ωB97M-V/SMD//B3LYP-D4 run on the transition state in the aqueous cleavage of the Al-O bond of Al(OH)2(H2O)-OAl(OH)2(H2O) (a cluster model of Al2O3) by HBr, 3 further explicit waters, etchant at 1 mol/L, its parts already together, direct path with no adduct; at this point: Al-Br forms and Al-O breaks finished: Al-O WBO (bond to leaving group) = 0.09, partial charge on the central Al from IAO population analysis = 1.32 e, IAO atomic charge on the departing O atom = -0.94 e, WBI(Al–Br, forming) = 0.75
ωB97M-V/SMD//B3LYP-D4 run on third transition state in the aqueous cleavage of the Al-O bond of AlF2(H2O)-OAl(OH)2(H2O) (a cluster model of Al2O3) by H2O2 (keeping its O-O bond), 3 further explicit waters, etchant at 1 mol/L, a path on which the metal first binds the new group; at this point: Al-O breaks finished: Al-O WBO (bond to leaving group) = 0.11, partial charge on the central Al from IAO population analysis = 1.60 e, IAO atomic charge on the departing O atom = -0.89 e
ωB97M-V/SMD//B3LYP-D4 run on second transition state for cleavage of the Al–O bond in the Al₂O₃ cluster model Al(OH)F(H₂O)-OAl(OH)₂(H₂O) by HF₂⁻ in water, 3 further explicit waters, etchant at 1 mol/L, a path on which the metal first binds the new group; at this point: Al-F forms finished: Al-O WBO (bond to leaving group) = 0.39, partial charge on the central Al from IAO population analysis = 1.53 e, IAO atomic charge on the departing O atom = -0.92 e, WBI(Al–F, forming) = 0.14
ωB97M-V/SMD//B3LYP-D4 run on the second transition state in the aqueous cleavage of the Al-O bond of Al(OH)2(H2O)-OSi(OH)3 (a cluster model of a silicate of Al) by F⁻, 3 further explicit waters, etchant at 1 mol/L, a path on which the metal first binds the new group; at this point: 2 H transfers finished: Al-O WBO (bond to leaving group) = 0.36, partial charge on the central Al from IAO population analysis = 1.48 e, IAO atomic charge on the departing O atom = -1.01 e
ωB97M-V/SMD//B3LYP-D4 run on the intermediate in the aqueous cleavage of the Al-O bond of [Al(OH)3-OSi(OH)3]⁻ (a cluster model of a silicate of Al) by HCl, 3 further explicit waters, etchant at 1 mol/L, its parts already together, a path on which the metal first binds the new group; at this point: with the bond whole and a new group other than water on the metal finished: Al-O WBO (bond to leaving group) = 0.30, partial charge on the central Al from IAO population analysis = 1.35 e, IAO atomic charge on the departing O atom = -0.87 e, Wiberg index of the Al–Cl bond just formed = 0.55
ωB97M-V/SMD//B3LYP-D4 run on first transition state in the aqueous cleavage of the Al-O bond of Al(OH)2(H2O)-OSi(OH)3 (a cluster model of a silicate of Al) by HF2⁻, 3 further explicit waters, etchant at 1 mol/L, a path on which the metal first binds the new group; at this point: Al-F forms and H transfer finished: Al-O WBO (bond to leaving group) = 0.58, partial charge on the central Al from IAO population analysis = 1.52 e, IAO atomic charge on the departing O atom = -1.07 e, WBI(Al–F, forming) = 0.12
ωB97M-V/SMD//B3LYP-D4 run on the first intermediate in the aqueous cleavage of the Al-O bond of Al(OH)F(H2O)-OAl(OH)2(H2O) (a cluster model of Al2O3) by H2O2 (keeping its O-O bond), 3 further explicit waters, etchant at 1 mol/L, a path on which the metal first binds the new group; at this point: with the bond whole and a new group other than water on the metal finished: Al-O WBO (bond to leaving group) = 0.36, partial charge on the central Al from IAO population analysis = 1.48 e, IAO atomic charge on the departing O atom = -0.90 e
ωB97M-V/SMD//B3LYP-D4 run on the first transition state in the aqueous cleavage of the Al-O bond of Al(OH)2(H2O)-OSi(OH)3 (a cluster model of a silicate of Al) by HF with H3O⁺, 3 further explicit waters, etchant at 1 mol/L, its parts already together, a path on which the metal first binds the new group; at this point: Al-F forms and H transfer finished: Al-O WBO (bond to leaving group) = 0.59, partial charge on the central Al from IAO population analysis = 1.56 e, IAO atomic charge on the departing O atom = -1.06 e, WBI(Al–F, forming) = 0.14